Simulation summary

Ca2ZnAl3 (Cm, No. 8); DFT-r2SCAN; permittivity at 633 nm (ε1) 2.6; permittivity at 633 nm (ε2) 30
ScTi2P (Cmcm); DFT-r2SCAN; permittivity at 633 nm (ε1) 0.58; permittivity at 633 nm (ε2) 17
Rh3ZnC (Pm-3m, No. 221); DFT-r2SCAN; permittivity at 633 nm (ε1) -4.0; permittivity at 633 nm (ε2) 36
Rb3Ag2HgCl9 (P-3m1, No. 164); r²SCAN+rVV10; permittivity at 633 nm (ε1) 0.51; permittivity at 633 nm (ε2) 0.56
TiNiPt2 (P4/mmm, No. 123); DFT-r2SCAN; permittivity at 633 nm (ε1) 12; permittivity at 633 nm (ε2) 45
Sc2Ir5GeB2 (P4/mbm, No. 127); DFT-r2SCAN; permittivity at 633 nm (ε1) 15; permittivity at 633 nm (ε2) 16
Ba2AgZn (P4/mmm, No. 123); DFT-r2SCAN; permittivity at 633 nm (ε1) -1.2; permittivity at 633 nm (ε2) 5.3
La2RuSe (P4mm); r²SCAN+rVV10; permittivity at 633 nm (ε1) -0.84; permittivity at 633 nm (ε2) 12
Sc3Bi (I4/mmm, No. 139); DFT-r2SCAN; permittivity at 633 nm (ε1) 4.0; permittivity at 633 nm (ε2) 17
In4Sn2Bi (R-3m, No. 166); DFT-r2SCAN; permittivity at 633 nm (ε1) -36; permittivity at 633 nm (ε2) 21
YSc2S3 (Immm, No. 71); DFT-r2SCAN; permittivity at 633 nm (ε1) -5.9; permittivity at 633 nm (ε2) 2.2
Sr3PdIn3Ge2 (P-62m, No. 189); DFT-r2SCAN; permittivity at 633 nm (ε1) -2.9; permittivity at 633 nm (ε2) 26
Mg4HfAu5 (P4/mmm, No. 123); DFT-r2SCAN; permittivity at 633 nm (ε1) -20; permittivity at 633 nm (ε2) 16
Sr2PdAu3Ge4 (P-4m2); DFT-r2SCAN; permittivity at 633 nm (ε1) -7.9; permittivity at 633 nm (ε2) 11
Zr4Zn3Al (P4/mmm, No. 123); DFT-r2SCAN; permittivity at 633 nm (ε1) -1.1; permittivity at 633 nm (ε2) 19
LaPdGeSi2 (I4mm, No. 107); DFT-r2SCAN; permittivity at 633 nm (ε1) 2.2; permittivity at 633 nm (ε2) 26